formula	symmetry	case	functional	remark	overall reaction energy per removed atom [eV]
GaF3 (bulk)	R-3c	etch reaction GaF3(s) + 2 HBr(g) → GaFBr2(g) + 2 HF(g)	HSE06-D3(BJ)//r2SCAN+rVV10	only r2SCAN+rVV10 has a lab check's verdict	1.30